compound; system; functional; result
alpha-Al2O3; O vacancy next to Y incorporated on the Al sublattice, charge -1, spin 1/2, about C1 symmetry, nucleus: Al with 5 O at 1.88 to 2.07 Å, 2.87 Å from the atom with the most spin; PBEsol on HSE06 geometries; "e²qQ/h of ²⁷Al -10.1 MHz; net spin within the atom's Voronoi cell 0.151 electrons"
wurtzite AlN; Ca incorporated on the Al sublattice, charge +1, spin 1, about Cs symmetry, nucleus: Al with 4 N at 1.86 to 1.91 Å, 1.91 Å from the atom with the most spin, mean of 2 alike; hybrid DFT (HSE06); "e²qQ/h of ²⁷Al 6.59 MHz; ηQ 0.50; net spin within the atom's Voronoi cell -0.004 electrons; s-orbital spin population in the atom's PAW sphere -0.003 electrons; p-orbital spin population in the atom's PAW sphere -0.006 electrons; integrated d spin density inside the atomic PAW sphere 0.003 electrons"